formula, case, theory, remark, result
amorphous HfO2 with 6.7 OH per nm², "reaction [C4H9S]* + LaCp3 → C5H5* + [C4H9S]La(C5H5)2* (LaCp3 = tris(cyclopentadienyl)lanthanum) at a full inhibitor layer of butanethiol (bound by BuSH + OH* → C4H9S* + H2O; 3.3 per nm²), 1.19 nm² cell, gas at 10 Pa", transition-state theory on ωB97M-V//r2SCAN+rVV10, not checked against measurements; an unconfirmed saddle; one patch of a glass that a learned potential made; with estimated vibrations, "Arrhenius activation energy Ea with the adsorbed state as initial state, T = 250 °C 1.33 eV; log10 of the rate constant from the adsorbed state in s⁻¹ at 250 °C 0.3; log10 of the gross forward rate per site in s⁻¹ at 250 °C, not corrected for the reverse reaction -0.5"
amorphous SiO2 with 4.1 OH/nm², "reaction CoCp(CO)2 → Co(C5H5)(CO)* + CO (CoCp(CO)2 = dicarbonyl(cyclopentadienyl)cobalt) at a full inhibitor layer of acetic acid (bound by AcOH + OH* → C2H3O2* + H2O; 3.4 per nm²), 1.45 nm² cell, gas at 10 Pa", transition-state theory on HSE06-D3(BJ)//r2SCAN+rVV10, "not checked against measurements; from a constrained structure, not a true saddle; one patch of a glass that a learned potential made; the slab has a lower form; with estimated vibrations", log10 of the rate constant from the adsorbed state in s⁻¹ at 250 °C -7.6
"TiN (100), bare", "dicarbonyl(cyclopentadienyl)(ethyl)ruthenium adsorbed on a full inhibitor layer of aniline (bound by aniline → C6H6N* + ½ H2; 4.5 per nm²), less one molecule per cell,, 1.78 nm² cell, gas at 10 Pa", transition-state theory on rev-vdW-DF2//r2SCAN+rVV10, not checked against measurements; with estimated vibrations, "log10 of the equilibrium site occupancy (fraction of sites) by the intact molecule at 250 °C, neglecting reactions -9.0"
bare Ru(0001) surface, "RuO4 adsorbed on a full inhibitor layer of (dimethylamino)dimethyl(octyl)silane (bound by SiMe2(nOct)(NMe2) → SiC12H28N* + ½ H2; 1.9 per nm²), less one molecule per cell,, 1.57 nm² cell", optB88-vdW//r2SCAN+rVV10, not checked against measurements; the reference layer relaxed to a lower form, "adsorption energy of the intact molecule, negative when bound -3.70 eV"
bare Cu(111), "reaction [C6H6N]* + TiI4 → I* + [C6H6N]TiI3 at a full inhibitor layer of aniline (bound by aniline → C6H6N* + ½ H2; 5.4 per nm²), 1.48 nm² cell, gas at 10 Pa", transition-state theory on r2SCAN+rVV10, "not checked against measurements; a lower path may exist; from a constrained structure, not a true saddle; with estimated vibrations", log10 of the prefactor of the reaction from the adsorbed state in s⁻¹ at 400 °C 13.1; log10 of the rate constant from the adsorbed state in s⁻¹ at 400 °C -35.9
"β-Si3N4(0001) with 6.0 OH and 6.0 NH per nm², carrying the product of O-H* + Mo(MeCp)(CO)2(NO) → O-Mo(CO)2(NO)* + MeCpH", "H2 adsorbed, 1.50 nm² cell", r2SCAN+rVV10, the precursor's own reaction is doubtful; the slab has a lower form, change in the cell's dipole moment on adsorption (positive if its positive end points outward) 0.31 e Å; zero-point energy correction to the adsorption energy 0.16 eV; harmonic adsorption entropy at 250 °C and 1 bar -119 J/(mol K)
bare W(110) surface, "reaction MoCl5 → MoCl5* (between the inhibitors) at a full inhibitor layer of FC6H4NH2 (bound by FC6H4NH2 → C6H5NF* + ½ H2; 2.7 per nm²), 1.48 nm² cell, gas at 10 Pa", transition-state theory on optB88-vdW//r2SCAN+rVV10, "not checked against measurements; each molecule is taken to wait as the bound ion; from a constrained structure, not a true saddle; the adsorbed precursor is ionized, so this holds only at about one per cell; the inhibitors move aside, over an unknown barrier; the top may be a constrained point on the way into the layer; with estimated vibrations", "log10 of the site-normalised net rate (s⁻¹) at 250 °C, parallel reactions not considered -8.7; log10 of the site-normalised net rate (s⁻¹) at 400 °C, parallel reactions not considered -5.5; log10 of the site-normalised net rate (s⁻¹) at 550 °C, parallel reactions not considered -4.7"
amorphous Al2O3 with 7.2 OH per nm², "reaction C6H15OSi* + H2 → C6H16OSi + H* at a full inhibitor layer of butyl(dimethylamino)dimethylsilane (bound by SiMe2(nBu)(NMe2) + H* → SiC6H15* + C2H7N; 2.7 per nm²), 1.11 nm² cell", ωB97M-V//r2SCAN+rVV10, r2SCAN+rVV10 missed its lab check on layers' densities and losses; one patch of a glass that a learned potential made; the slab has a lower form, "activation barrier from the adsorbed state 1.99 eV; ETS relative to the separated reactants 1.85 eV; reaction energy before product desorption, relative to the separated reactants 1.76 eV; reaction energy to the fully separated products, referenced to the separated reactants 2.32 eV; desorption energy of the gaseous by-product 0.56 eV"
"Si0.5Ge0.5(100) whose mixed Si-Ge dimers bear OH on Si and H on Ge, on alternating sides of the row", "reaction MoF6 → MoF6* (in which the surface's Si-Ge bond parts), 1.22 nm² cell, gas at 10 Pa", transition-state theory on optB88-vdW//r2SCAN+rVV10, r2SCAN+rVV10 missed its lab check on sticking probabilities; a spin crossing wasn't calculated; an electron probably moves on adsorption; its electronic state is in doubt; one random arrangement of the alloy; other bonds change too; the path was followed in a higher electronic state; with estimated vibrations, "log10 of the site-normalised net rate (s⁻¹) at 150 °C, parallel reactions not considered 3.4; log10 of the site-normalised net rate (s⁻¹) at 250 °C, parallel reactions not considered 3.5; log10 of the site-normalised net rate (s⁻¹) at 350 °C, parallel reactions not considered 1.9; log10 of the site-normalised net rate (s⁻¹) at 450 °C, parallel reactions not considered 0.0"
amorphous InGaZnO4 with 6.9 OH/nm², "reaction Ru(dmbd)(CO)3 → Ru(dmbd)(CO)2* + CO (Ru(dmbd)(CO)3 = tricarbonyl(2,3-dimethylbutadiene)ruthenium), 1.16 nm² cell", r2SCAN+rVV10, one patch of a glass that a learned potential made; the slab has a lower form, "Ru-O distance of the bond formed in the reaction, in the product geometry 2.26 angstrom"